First-principles data

| Crystal | Symmetry | System | Method | Remark | Result |
|---|---|---|---|---|---|
| tetragonal ScTi₄Ir₅(101) surface | P4/mmm | 8.7 Å film | HSE06 hybrid DFT | - | electron work function 3.73 eV |
| trigonal CaMn₂Bi₂ | P3̄m1 | neutral Mn on the Bi site (Mn_Bi), 30-atom cell, from the pure elements | DFT (PBEsol) | doubtful | formation enthalpy 3.05 eV |